{"formula": "fluorinated monoclinic ZrO2(001), with 7.5 bridging F per nm²", "case": "etch step HF(g) → F (on 1 Zr) + H (on 1 O) (HF splitting its H-F bond, starting over Zr and O), 1.07 nm² slab model", "xc": "RPBE//r2SCAN+rVV10", "remark": "not checked against measurements", "energy of reaction (infinitely separated reactants to product) [eV]": -0.87}
{"formula": "the aqueous cleavage of the Si-O bond of Si(OH)3-OC(O)CH3 (a cluster model of deposited SiO2) by HF with H3O⁺", "case": "3 further explicit waters, etchant at 1 mol/L, its parts already together, associative path", "xc": "ωB97M-V/SMD//B3LYP-D4", "remark": "this method missed its lab check; in ωB97M-V/SMD it lies below a neighboring minimum, so is no barrier from that side", "Gibbs free energy of TS2 (Si–O bond cleavage) relative to the separated reactants at 25 °C [kJ mol⁻¹]": 5.7}
{"formula": "(100)-oriented Si₀.₅Ge₀.₅ with a bare surface (tilted dimers, p(2×2) superstructure)", "case": "surface Ge atom (bonded to Si and 3 Ge, and to W of the adsorbate; 1.7 Å below the adsorbate-free surface's top heavy atom) beside reacted WF6 (split into F5W (on Ge and Si) and F (on Si)), surface concentration Γ = 0.82 nm⁻²", "xc": "HSE06 ΔSCF on r2SCAN+rVV10 geometries", "remark": "its lab check passed, but had no case like this; one random arrangement of the alloy; a 3p hole stands in for the 3d one; other products may be lower; less sure, as electrons probably drifted into a level that the hole pulls down", "E_B(Ge 3d5/2) (adsorbate-free surface E_vac = 0, calibrated to one experimental line) [eV]": 34.13, "Ge 3d5/2 CLS relative to the substrate component [eV]": 0.19}
{"formula": "antipolar orthorhombic Pbca HfO₂ with a titanium cation fraction of 12.5%", "case": "0% biaxial strain relative to the polar phase's (001) plane, lowest-energy orientation for this phase, one Hf₂₈Ti₄O₆₄ SQS cell", "xc": "r2SCAN+rVV10", "cell volume per cation [Å^3]": 32.44, "in-plane film stress, averaged over the two in-plane directions (tensile > 0) [GPa]": 2.5}
{"formula": "interstitial C near the interface of nitrided SiO2 on 4H-SiC(11-20)", "case": "7.3 Å into the 4H-SiC from interface 2, bonded to 1 C + 2 Si at charge +2, bonded to 1 C + 3 Si at charge -2, Fermi level at the VBM of 4H-SiC, against graphite", "xc": "r²SCAN", "remark": "one site in one model; not checked against measurements", "formation energy for a defect charge of +2 [eV]": 4.69, "formation energy for a defect charge of +1 [eV]": 5.24, "formation energy for a defect charge of 0 [eV]": 6.37, "formation energy for a defect charge of -1 [eV]": 8.65, "formation energy for a defect charge of -2 [eV]": 11.10}
{"formula": "H elimination from adsorbed Si₃H₈ to adsorbed SiH₃SiHSiH₃ on Si-terminated RhSi(011) (MnP-type, lattice axes b < a < c) carrying 8.8 Cl/nm²", "case": "lateral cell area: 1.58 nm²", "xc": "RPBE//rev-vdW-DF2", "remark": "the barrier may be far too high, as the path may not begin at the reactant's lowest pose; the layer rearranges into a higher form than its reference, and a lower one may exist; the barrier may be too low, as DFT didn't follow the whole path", "apparent activation energy relative to the gas-phase reactant [eV]": 2.09}
{"formula": "α-cristobalite SiO2(101) with 4.9 single silanols per nm²", "case": "band of the O-H stretch of weakly hydrogen-bonded OH bonded to Hf and Si (one mode per cell) at the reacting site after the step Si-O-H* + HfCl4 → Si-O-HfCl3* + HCl (earlier: SiCl4 binds at O-H and loses Cl as HCl, then H2O replaces the grafted group's Cl with OH, releasing HCl (three times)), 1.6 nm² cell", "xc": "rev-vdW-DF2", "remark": "such values missed their lab check in r2SCAN+rVV10; the product may have lower forms", "harmonic vibrational frequency [cm-1]": 3453}
{"formula": "dangling bond of Si3≡Si• type near the Si(001)/HfSiO₄ interface", "case": "0.5 Å into the Si from interface 2, the lower (001) face of Si against HfSiO4, total charge 0, reaction: Si-H + HF → Si-F + H2", "xc": "HSE06 + transition-state theory with a kT/h prefactor", "remark": "one path at one site in one model; not checked against measurements", "lg(k_f/s⁻¹), ZPE-corrected, at 125 °C": -4.8, "lg(k_f/s⁻¹), ZPE-corrected, at 400 °C": 2.7, "log10(k_reverse [s⁻¹]) at 125 °C, incl. ZPE": -11.6, "log10(k_reverse [s⁻¹]) at 400 °C, incl. ZPE": -1.4}
{"formula": "surface-hydroxylated bixbyite-structured In₂O₃(111) bearing 3.4 bridge-bonded OH per nm²", "case": "Ga atom (in CH4GaO; bonded to O and C, and to 2 O of the surface) of the adsorbed product of the step O-GaMe2* + H2O → O-GaMe(OH)* + CH4 (earlier: GaMe3 binds at O-H and loses Me as CH4), surface concentration Γ = 0.56 nm⁻²", "xc": "r2SCAN+rVV10", "remark": "the product may have lower forms", "bond distance R(Ga–O) [angstrom]": 1.86, "bond distance R(Ga–C) [angstrom]": 1.94, "d_min(Ga_ads–O_surf) [angstrom]": 1.87, "maximum Ga–O bond distance to the substrate [angstrom]": 1.93, "perpendicular height above the outermost heavy atom of the adsorbate-free substrate [angstrom]": 1.4}
{"formula": "aqueous conversion of [TiCl3(OH)2(H2O)]²⁻ (distorted octahedral, doublet) to [TiCl3(OH)2]²⁻ (trigonal bipyramidal, doublet)", "case": "equation balanced using liquid H2O", "xc": "ωB97M-V/SMD//B3LYP-D4 with no outer waters", "remark": "not checked against measurements", "standard Gibbs energy change (ΔG°, 25 °C) [kJ mol⁻¹]": -9.8}
{"formula": "ordered In₀.₂₅Al₀.₇₅As", "sg": "P4̄3m", "case": "Fe_{Al} center, atomically ordered alloy, growth limit most favourable to defect formation, iron and aluminum chemical potentials of -0.04 and -1.07 eV, respectively, measured from the elements", "xc": "r2SCAN with HSE06 band edges", "remark": "not checked against measurements", "formation energy E_f of the defect with charge 0 for a Fermi level at the top of the valence band [eV]": 0.93, "formation energy E_f of the defect with charge -1 for a Fermi level at the top of the valence band [eV]": 1.99, "formation energy E_f of the defect with charge -2 for a Fermi level at the top of the valence band [eV]": 4.21, "ΔH_f (E_F = E_VBM + E_g/2) [eV]": 0.92}
{"formula": "surface step Rh(CH₂CHCH₂)* + O* → Rh(CH₂CHCH)* + OH* on the (100) face of rhodium", "xc": "harmonic transition-state theory on optB88-vdW//rev-vdW-DF2", "remark": "the same calculation in rev-vdW-DF2 missed its lab check on barriers", "log10 of the forward reaction rate per site in s⁻¹ at unit coverages and 200 °C": 2.9, "log10 of the forward reaction rate per site in s⁻¹ at unit coverages and 300 °C": 4.6, "log10 of the forward reaction rate per site in s⁻¹ at unit coverages and 400 °C": 5.7, "log10 of the reverse rate constant in s⁻¹ at 300 °C, per site at unit coverages": 4.2}
{"formula": "As on Si's site with added H near the interface of HfO2/SiO2 on Si0.75Ge0.25(001) strained to Si", "case": "3.1 Å into the Si0.75Ge0.25 from interface 1, the upper (001) face of Si0.75Ge0.25 against SiO2", "xc": "r²SCAN", "remark": "one site in one model; one charge is only metastable; the passivant doesn't stay bonded at the defect; the same calculation in HSE06 missed its lab check", "Fermi level position above the Si₀.₇₅Ge₀.₂₅ VBM where the stable charge state changes between +2 and +1 [eV]": -0.22, "Fermi level position above the Si₀.₇₅Ge₀.₂₅ VBM where the stable charge state changes between +2 and 0 [eV]": -0.26, "Fermi level position above the Si₀.₇₅Ge₀.₂₅ VBM where the stable charge state changes between +1 and 0 [eV]": -0.30}
{"formula": "MoP", "sg": "P6̄m2", "case": "vacancy-mediated migration of In, substituting for Mo, as a complex with a vacant Mo site", "xc": "optB86b-vdW on r2SCAN geometries", "remark": "not checked against measurements; a structure wasn't relaxed in its final electronic state; a saddle isn't fully relaxed; activation energies built on it missed their lab check", "migration barrier within the (001) plane [eV]": 3.94, "upper-bound activation energy for migration in three dimensions [eV]": 4.60, "energy of the highest solute–vacancy exchange transition state above the lowest-energy solute–vacancy pair [eV]": 0.56}
{"formula": "cleavage of the W–O bond by aqueous HF₂⁻ in the WO₂(OH)-OWO₂OH cluster model of WO₃", "case": "microsolvated by 2 extra waters, 1 mol/L etchant, metal binds the entering ligand first", "xc": "ωB97M-V/C-PCM//B3LYP-D4", "remark": "this method missed its lab check; the change with temperature is unreliable; rough, as its top isn't a saddle; the metal has fewer neighbors than in many solids, so may react far more easily than its film; the metal may hold too few waters; ωB97M-V's barriers on metals are below measured ones; forms with a further bridge, which can be much lower, were left out", "per-bond log10 TST rate (rate in s⁻¹) for 1 M etchant at T = 80 °C": 7.0}
{"formula": "amorphous multicomponent oxide with In, Ga and Zn cations in a mole ratio of 1:1:4", "case": "In atom (bonded to 6 O; 3.56 Å from the defect) at an O vacancy holding one H (charge -1; as H on metal; the missing O was bonded to 1 Ga and 2 Zn; nearest metals Zn at 1.4 Å, Ga at 1.8 Å, Zn at 2.0 Å, Zn at 3.4 Å and In at 3.6 Å)", "xc": "HSE06 on r2SCAN geometries", "remark": "such values missed their lab check, which had only other elements; a learned potential made the glass; it may ionize in a larger cell; metals trap two of the electrons, and in HSE06 such forms are almost never as stable as charge +1", "¹¹⁵In quadrupolar coupling constant C_Q [MHz]": -126}